DFT results

Crystal & System & Theory & Remark & Result \\
\hline
amorphous WO3 with 4.1 OH per nm² (a model of tungsten's native oxide) & reaction O-[C6H11]* + HfCl4 → O-HfCl3* + [C6H11]Cl at a full inhibitor layer of 3-hexyne (bound by hexyne + H* → C6H11*; 2.7 per nm²), 1.46 nm² cell & HSE06-D3(BJ)//r2SCAN+rVV10 & not checked against measurements; from a constrained structure, not a true saddle; one patch of a glass that a learned potential made & transition-state energy referenced to the reactants at infinite separation 1.47 eV; activation barrier from the adsorbed state 2.04 eV \\
Ru(0001) surface with a full monolayer of hydrogen adsorbed at fcc sites & reaction Hf(MeCp)2Me(OMe) → C14H19HfO* + H* (by C-H scission; Hf(MeCp)2Me(OMe) = methoxo(methyl)bis(methylcyclopentadienyl)hafnium), surface cell area 1.01 nm² & RPBE//r2SCAN+rVV10 & r2SCAN+rVV10 missed its lab check on barriers & transition-state energy referenced to the reactants at infinite separation 2.41 eV \\
clean TiN(100) surface & reaction [C5H7N2]* + Ru(tmm)(CO)3 → [C5H7N2]Ru(tmm)(CO)2* + CO (Ru(tmm)(CO)3 = tricarbonyl(trimethylenemethane)ruthenium) at a full inhibitor layer of 1,3-dimethylimidazol-2-ylidene (bound by IMe → C5H7N2* + ½ H2; 3.4 per nm²), surface cell area 1.78 nm² & rev-vdW-DF2//r2SCAN+rVV10 & not checked against measurements; from a constrained structure, not a true saddle & transition-state energy referenced to the reactants at infinite separation 3.56 eV \\
bare Cu(111) & reaction HfCl4 → HfCl3* + Cl* at a full inhibitor layer of CF3C2H4SH (bound by CF3C2H4SH → C3H4SF3* + ½ H2; 6.1 per nm²), less one molecule per cell,, 1.48 nm² cell & r2SCAN+rVV10 & not checked against measurements; the inhibitors move aside, over an unknown barrier; the reference layer relaxed to a lower form; the top may be a constrained point on the way into the layer & transition-state energy referenced to the reactants at infinite separation 0.96 eV; activation barrier from the adsorbed state 1.41 eV; E$_{TS}$(inhibited) − E$_{TS}$(uninhibited), each at its best site 2.08 eV \\